PBE+D3(BJ) run on ZrMoS4 (space group Cm), sheet, 1 layer finished: energy of cleavage = 0.52 J/m²
PET-OMAD-S+D3(BJ) (machine-learned potential) run on gamma-gallium(II) selenide (space group No. 160), two-dimensional crystal, 2L finished: energy of cleavage = 0.50 J/m²